CuGa3As2Se2(114) slab [P-4m2], top layer CuGa3As2Se2, then CuGa3As2Se2, from the bulk band edges | HSE06 | electron affinity: 4.31 eV
Ba6PtRu2O12Cl2(10-10) slab [P-3m1], top layer Ba3OCl, then O, from the bulk band edges | HSE06 | electron affinity: 1.82 eV
4M-yttrium selenide fluoride(10-1) slab, top layer Se, then Y (out of YSe) and Se, from the bulk band edges | r2SCAN | electron affinity: 3.66 eV
zirconium orthogermanate (ZrGeO4) [I41/amd], (110)-oriented surface, top layer 2 O, then ZrGe, from the bulk band edges | r2SCAN | electron affinity: 3.26 eV
YBiO3(001) slab [Pnma], top layer 2 O, then O, from the bulk band edges | HSE06 | electron affinity: 1.31 eV
Sr6NbO8 [Fm-3m], (111) surface, ending in half a plane of Sr over O, from the bulk band edges | r2SCAN | electron affinity: 2.18 eV
t-hafnium dioxide(100) slab, top layer HfO2, then HfO2, from the bulk band edges | HSE06 | electron affinity: 0.28 eV [experimental value: HfO2 (phase not stated): electron affinity 2.5 eV]
Y2Ag3BiS6(20-1) slab [C2/m], top layer a half-occupied layer of Ag, then Ag and 3 S, from the bulk band edges | HSE06 | electron affinity: 2.93 eV
C6H12ClCuNO5 [Cc], (010) surface, ending in H over Cl, O, CuCH2, H, OH, N, O, C, C and C2H2, from the bulk band edges | r2SCAN+rVV10 | electron affinity: 5.15 eV
BaNdSn2S6(010) slab [Pmc21], top layer S, then S and Ba, from the bulk band edges | r2SCAN (remark: 4f levels left out) | electron affinity: 4.99 eV
Ba2ZnGe2O7(110) slab [P-421m], top layer GeO, then 2 O, from the bulk band edges | HSE06 | electron affinity: 2.64 eV
Rb2PtS2 [Immm], (011) surface, ending in Rb over S, from the bulk band edges | HSE06 | electron affinity: 0.87 eV
Zn2AlO2N(310) slab [Cmc21], top layer ZnO, then ZnAlON, from the bulk band edges | r2SCAN | electron affinity: 4.06 eV
La3Zn3Ge2SbO14(01-11) slab [P321], top layer La, then 2 O, from the bulk band edges | r2SCAN | electron affinity: 1.60 eV
wurtzite-derived Mg2SbN3 [Cmc21], (110) surface, ending in MgSbN2 over MgN, from the bulk band edges | HSE06 | electron affinity: 3.43 eV
SrP2(001) slab [P21/c], top layer a half-occupied layer of Sr, then P, from the bulk band edges | r2SCAN | electron affinity: 2.68 eV
CdZn2O3 [Cc], (33-1) surface, ending in O over CdZn2O, from the bulk band edges | r2SCAN | electron affinity: 5.44 eV
Sr4SnO6 [R-3c], (11-20) surface, ending in 2 Sr over 2 O, from the bulk band edges | HSE06 | electron affinity: 0.31 eV
ZnGeAsP(110) slab [Cc], top layer a half-occupied layer of As, then Zn, As and Ge, from the bulk band edges | r2SCAN | electron affinity: 3.40 eV
BaCuTaS4(111) slab [P21/m], top layer CuS, then S and S, from the bulk band edges | HSE06 | electron affinity: 3.74 eV
Cs2KCoF6(110) slab [Immm], top layer a half-occupied layer of Cs, then F, from the bulk band edges | HSE06 | electron affinity: 2.60 eV
Ca6HfO8(100) slab [Fm-3m], top layer Ca2HfO4, then O, from the bulk band edges | HSE06 | electron affinity: -0.09 eV
C12H12Br2N2Zn(01-2) slab [P-1], top layer Br, then H, from the bulk band edges | r2SCAN+rVV10 | electron affinity: 2.91 eV
Sr2CoN2(101) slab [I4/mmm], top layer Sr, then N, from the bulk band edges | r2SCAN | electron affinity: 1.47 eV